DFT results

r²SCAN gives monoclinic Pb2P2S6 (P2_1/c, #14) a mean atomic volume of 23.9 Å^3/atom.
HSE06 (on a learned potential's structures, which DFT didn't relax again where its forces were small, with any size correction from that potential's own relaxations, and in HSE06's lattice) predicts that NdTiO3Cl (C2/m) has a hydrogen interstitial migration energy along the most favorable pathway (HSE06) of 0.56 eV.
r²SCAN gives hexagonal ZnSc4N3 (P6_3/mmc, #194) a bulk modulus B of 138 GPa.
r2SCAN+rVV10 predicts that monoclinic Cs4Na3CaSbTe3 (C2/m, #12) has a magnetic moment per atom of 0.00 μ_B/atom.
r2SCAN+rVV10 predicts that cubic Os2TaAl (Fm-3m, #225) has a rigidity modulus of 167 GPa and an elastic modulus (E) of 422 GPa.
r2SCANh gives monoclinic Ba23HfN8F24 (Cm, #8) a calculated E_gap of 1.32 eV.
r2SCAN+rVV10 gives tetragonal PdPtSe2 (P4_2/m, #84) a mean atomic volume of 19.7 Å^3/atom.
r²SCAN predicts that a monoclinic ScHf5N3(001) slab (C2/m, #12) has a surface energy γ of 2.02 J/m2.